First-principles data

monoclinic NbSe2I2 (space group C2/m, #12), temperature: 600, bands: hse06, carriers: electrons, doping: 19
functional: strained cells' levels (r2SCAN, without spin-orbit coupling)
electron deformation potential: 0.6 eV

orthorhombic Na2Si2S5 (space group Cmcm, #63)
functional: r2SCAN+rVV10
magnetic moment: 0.00 μB per atom

orthorhombic GdAuTi2O6 (space group Pmc21, #26)
functional: HSE06, on the structure from r2SCAN
HSE06 electronic dielectric constant: 5.83

GeO2 (space group I41/amd), (213) surface
functional: r2SCAN
E_surf: 1.14 J/m²

orthorhombic BaBi3O4TeI (space group Pmn21, #31), (130) face
functional: r2SCAN
E_surf: 0.37 J/m²

MgSnO2F2 (space group Pmmm)
functional: r2SCAN
calculated density: 5.05 g/cc
energy above the convex hull of competing phases: 31 meV per atom
cohesive energy (E_coh): 4.89 eV per atom

cubic Ca3GeCl3 (space group Pm-3m, #221)
functional: r2SCAN+rVV10
modulus of rigidity: 21 GPa
modulus of elasticity: 53 GPa

chalcopyrite-type zinc silicon phosphide
functional: r2SCAN
ΔEf: -0.40 eV per atom
measured: formation enthalpy -123.9 kJ/mol